crystal  symmetry  case  theory  remark  result
zinc-blende GaAs  F-43m  Pd on Ga's site, in its lowest form at each charge  r2SCAN meta-GGA  the spin is unsure  lowest principal value of the force dipole tensor at defect charge q = -1, Fermi level at the top of the valence band (positive when it dilates the crystal) -2.8 eV; middle of the three eigenvalues of the elastic dipole P, charge state q = -1, Fermi level pinned at the VBM, P > 0 for expansion -1.8 eV; largest principal value of the elastic dipole tensor in charge state -1 with the Fermi level at the VBM (positive for lattice expansion) 5.0 eV
hydroxyl-covered monoclinic HfO₂(001) with a bridging OH density of 7.6 × 10¹⁴ cm⁻²  -  C atom (in C5HF6O2; bonded to 3 F and C; one of 2 alike) of reacted hexafluoroacetylacetone (enol) (split into C5HF6O2 (on Hf) and H (on O)), adsorption density 0.95 nm⁻²  r2SCAN on r2SCAN+rVV10 geometries  other products may be lower  ground-state Bader charge of C 1.85 e; QTAIM charge of C in the presence of the core hole, including the hole's charge 0.90 e; Bader electrons gained by the adsorbate upon core-hole creation (overestimates the charge transfer) 0.10; peak-to-peak variation of the initial-state carbon 1s shift among like atoms 0.22 eV
amorphous In-Zn oxide (In:Zn = 1:1)  -  O atom (bonded to 3 In and 1 Zn; to 3 In without the defect; 3.53 Å from the defect) at an O vacancy (charge 0; the missing O was bonded to 2 In and 2 Zn; nearest metals Zn at 1.7 Å, In at 1.8 Å, In at 2.1 Å, Zn at 2.3 Å and Zn at 3.0 Å)  HSE06 on r2SCAN geometries  such values missed their lab check; a learned potential made the glass  electric quadrupole coupling constant C_Q of the O-17 nucleus -1.77 MHz
bare (0001)-oriented β-Si₃N₄ surface  -  C atom (bonded to 3 H and Si; C-Si 1.86 Å) of intact adsorbed SiMe3(NHSiMe3), adsorption density 0.67 nm⁻²  PBEsol ΔSCF on r2SCAN+rVV10 geometries  its lab check passed, but had no case like this; the surface is metastable, as it has a lower form; at best metastable, as a reacted form is lower  C 1s core-level binding energy (CLBE, from the surface's pre-adsorption vacuum level, aligned to one measured peak) 289.57 eV
sinoite (Si₂N₂O)  -  substitutional vanadium impurity at the Si site, charge 0, spin 1/2, about C1 symmetry, nucleus: Si with 1 O at 1.62 Å and 3 N at 1.72 Å, 3.03 Å from the atom with the most spin, mean of 2 alike  HSE06 hybrid DFT  the isotropic part lacks core polarization  ²⁹Si Fermi contact term -27.9 MHz; axial component b of the ²⁹Si hyperfine tensor (A∥ = a + 2b) -1.91 MHz
amorphous-phase GaF₃  -  ligand transfer F* + SiCl2(CH3)2 → Cl* + SiFCl(CH3)2, which hands Cl to a top Ga atom (originally bonded to 5 F), 1.39 nm² slab cell  transition-state theory on HSE06-D3(BJ)//r2SCAN+rVV10  r2SCAN+rVV10 missed its lab check on barriers; one site of one small amorphous model  base-10 logarithm of the forward rate per unoccupied site in s⁻¹, from the gas at 1 Torr, 150 °C 2.3; base-10 logarithm of the forward rate per unoccupied site in s⁻¹, from the gas at 1 Torr, 250 °C 1.9; base-10 logarithm of the forward rate per unoccupied site in s⁻¹, from the gas at 1 Torr, 350 °C 1.6; lg(k/s⁻¹) at 150 °C, reactant already adsorbed 8.7; lg(k/s⁻¹) at 250 °C, reactant already adsorbed 9.4; lg(k/s⁻¹) at 350 °C, reactant already adsorbed 9.8
H-terminated Ge(100)-(2×1) (one H per dimer atom)  -  etch step (*Ge)2(*GeH)Ge(OH) + H2O(g) + NH3(g) → (*Ge)2Ge(OH)2 + *GeH2 + NH3(g) (H2O breaking the Ge-Ge dimer bond, with NH3 as the proton's relay), A_cell = 1.28 nm²  HSE06-D3(BJ)//r2SCAN+rVV10  not checked against measurements  simultaneous adsorption energy of both reactant molecules (below zero when bound) -0.96 eV
bixbyite In₂O₃  -  Mg-Mg pair (MgIn–MgIn), charge state 0, at the In site coordinated by 6 O at 2.13–2.23 Å  r2SCAN meta-GGA  such values missed their lab check, which had only other elements  initial-state In 3d core-level binding energy shift relative to the pristine crystal for an atom 2.7 Å from the defect center -0.24 eV; initial-state In 3d core-level binding energy shift relative to the pristine crystal for an atom 3.0 Å from the defect center -0.18 eV; initial-state In 3d core-level binding energy shift relative to the pristine crystal for an atom 4.3 Å from the defect center -0.22 eV; initial-state In 3d core-level binding energy shift relative to the pristine crystal for an atom 4.4 Å from the defect center -0.08 eV
aqueous InCl₂(H₂O)-OIn(OH)₂(H₂O) + HF + H₃O⁺ reaction (In–O cleavage, In₂O₃ cluster model)  -  3 extra explicit H2O, [preassociated etchant] = 1 M, via initial coordination of the entering group to the metal  ωB97M-V/C-PCM//B3LYP-D4  this method missed its lab check; a structure keeps a stray imaginary mode; includes the metal's uptake of water; the metal may hold too few waters; forms with a further bridge, which can be much lower, were left out  reactant-complex free energy at 25 °C, referenced to the free reactants -146.1 kJ/mol
CHF₃ adsorption complex on clean Al(111)  -  molecular adsorption, coverage 0.91 nm⁻²  rev-vdW-DF2  the same calculation in r2SCAN+rVV10 missed its lab check  adsorbate binding energy E_b (more negative = stronger binding) -0.15 eV
gas-phase protolysis Cu(hfac)(cod) + HCl → Cu(cod)Cl + Hhfac  -  Hhfac: hexafluoroacetylacetone (enol), cod: 1,5-cyclooctadiene, hfac: hexafluoroacetylacetonate  ωB97X-D3(BJ)  -  length of the first reactant's copper–oxygen bond undergoing reaction 1.99 Å; Mayer bond order of the first reactant's reacting copper–oxygen bond 0.80; Hirshfeld charge q_Cu in reactant 1 0.42 e; second reactant's reacting H–Cl bond length 1.28 Å; Mayer bond order (MBO) of the reactive H–Cl bond in the second reactant 0.99
perovskite BaTiO₃ with 4 Ba replaced by La and 4 Ti by Sc in a supercell of 8 formula units  -  one SQS cell, fully relaxed to zero stress, Cc symmetry, pseudocubic axes with a ≤ b ≤ c, single domain at 0 K, constant strain  GGA-PBEsol  the same calculation in r2SCAN+rVV10 missed its lab check; the cell is polar, so this may be a frozen ferroelectric's response  ε_r along b between E = −1 and +1 MV/cm 56.1; polarization change ΔP along b under a field of 1 MV/cm applied in the stiffer sense 4.40 μC cm⁻²; energy stored per unit volume in a 1 MV/cm field along the stiffer of the ±b directions 2.15 J/cm³; induced polarization ΔP at E = 1 MV/cm in the more polarizable sense of b 5.36 μC cm⁻²; energy-storage density W at E = 1 MV/cm (E ∥ b, softer polarity) 2.81 J/cm³
a bilayer of SnSSe (S-Sn-Se from the bottom) on GaSe in AbbA BaC stacking  -  sites lettered from the bottom, anions in capitals, strained to a common lattice  rev-vdW-DF2 with spin-orbit coupling  not checked against measurements  VBM energy at 0.21 of the way from Γ to K, with the vacuum level above the slab set to zero -5.711 eV; layer 1 contribution to the VBM (layers counted from the bottom) 88 %; layer 2 contribution to the VBM (layers counted from the bottom) 12 %; conduction band edge at M with respect to the vacuum level above the slab -5.367 eV; share of the CBM partial charge density in layer 1 from the bottom 3 %; share of the CBM partial charge density in layer 2 from the bottom 97 %
layered hexagonal (held flat) AlN with Ca on 16.7% of the cation sites and Ti on 16.7% of the cation sites  -  clamped to the wurtzite phase's (0001) plane at -2% biaxial strain, one quasi-random Al32Ca8Ti8N48 cell  r2SCAN+rVV10  not checked against measurements  lattice parameter a 3.185 Å; lattice parameter c 4.653 Å
oxidation of the Si-Si bond in the silicon cluster model Si(SiH₃)(OH)₂-SiH₃ by H₂O₂ in aqueous solution  -  multistep oxidation in 1 M etchant with 4 extra explicit solvent waters  LC-ωPBE-D3(BJ)/SMD//B3LYP-D4  this method missed its lab check; the change with temperature is unreliable  log10 k (Eyring, per bond, k in s⁻¹, 80 °C, 1 M etchant) -4.9
gas-phase dissociative ionization e⁻ + Y(OH)(OEt)2 → Y(OEt)2 + OH⁺ + 2 e⁻  -  -  PBE0-D3(BJ)//ωB97X-D3(BJ)  not checked against measurements  thermochemical threshold E_th(0 K) 17.99 eV
Cl interstitial in an amorphous Ga-Zn mixed oxide (Ga:Zn = 2:1 by moles of metal)  -  site where it sits as a chloride ion in charge state -1, Cl bonded to Zn at 2.25 Å and Ga at 2.55 Å, E_F at the CBM, relative to ½Cl₂  HISS  a learned potential made the glass; not checked against measurements; one site in one model; includes a lasting rearrangement of the glass  defect formation energy, q = -1 -1.73 eV
tetragonal SrTiO3  I4/mcm  Cd on Ti's site, charge -1, spin 1/2, about C1 symmetry  PBEsol on HSE06 geometries  this charge is never the stable one; some of the distortion may be the host's own  sum of Cd atomic spin populations 0.04 electrons; sum of O atomic spin populations 0.98 electrons; sum of Sr atomic spin populations 0.00 electrons; sum of Ti atomic spin populations -0.03 electrons
(010) surface of NiSi (indexed in Pnma with b as the shortest axis), initially clean, following adsorption of 14.2 oxygen atoms per nm²  -  reaction 1/2 O2(g) → O(surface), 1.13 nm² slab cell  RPBE//r2SCAN+rVV10  not checked against measurements; a rebuilt layer, which a real surface needn't reach; the starting surface has a lower form  average reaction energy from zero to this coverage -3.47 eV; mean reaction energy between 10.6 nm⁻² and this coverage -3.51 eV
hydrogenated amorphous silicon carbide (SiC:H) with 42% H (modelled as Si40C44H60)  -  reaction Si-H + H2S → Si-SH + H2 of one molecule with one Si-H bond, at one 1.49 Å bond picked for a low transition state, with the attacked Si bonded to 1 H and 3 C, and the leaving H to 1 Si, in the product  r2SCAN+rVV10  the glass is a bond-switching model  Bader charge on the attacked Si atom 2.73 e; Bader charge on the S atom of the molecule -0.69 e
dissociation of adsorbed (CH₃)₂NNH₂ into adsorbed CH₃N(CH₂)NH₂ and H on C₆H₆-precovered Mo(110) (1.7 C₆H₆ per nm²)  -  slab cell with a surface area of 1.75 nm²  harmonic transition-state theory on RPBE//rev-vdW-DF2  any barrier to entering the layer is left out; may be too fast, as any rise to the separated fragments isn't counted  log10 of the probability of reaction per impinging gas molecule at 300 °C, provided the layer does not block it -9.2
amorphous SiO₂ with a free OH density of 1.4 nm⁻²  -  etch step (*O)SiF3 + HF(g) → *OH + SiF4(g) (HF breaking the last Si-O back bond; once the site has reacted with 2 HF), Si site, reactant r(Si-F) = 1.56, 1.57, 1.58 Å and r(Si-O) = 1.59 Å, rupture of the 1.59 Å bond, A_cell = 1.45 nm²  r2SCAN+rVV10  one patch of a glass that a learned potential made; one site of one small amorphous model; the surface is metastable, as it has a lower form  slab HOMO energy vs. vacuum before the reaction step -7.97 eV; lowest unoccupied level of the slab relative to the vacuum level before reaction -2.32 eV; out-of-plane dipole change per cell at the transition state (relative to the surface before reaction, positive outwards) -0.06 e Å
H interstitial in amorphous In-Ga-Mg-O (In:Ga:Mg = 1:1:1)  -  154-atom model no. 2  HSE06 + transition-state theory with r2SCAN prefactors  a learned potential made the glass; the activation energy is too high, to judge by measurements on In-Ga-Zn oxides  log₁₀(D / cm² s⁻¹) in charge state +1 at 100 °C -15.1; log₁₀(D / cm² s⁻¹) in charge state +1 at 200 °C -12.5; log₁₀(D / cm² s⁻¹) in charge state +1 at 300 °C -10.8; log₁₀(D / cm² s⁻¹) in charge state +1 at 400 °C -9.7
fluorinated rutile SnO₂(110) (9.3 F/nm²)  -  reaction Sn(SCH3)2* + 2 F* → Sn vacancy + SnF2(SCH3)2(g) at a top Sn atom (originally bonded to 5 O and 1 F), 1.29 nm² slab cell  RPBE//r2SCAN+rVV10  not checked against measurements; a state may be metastable; sensitive to the slab's thickness  desorption energy (E_des) of the etch product 0.89 eV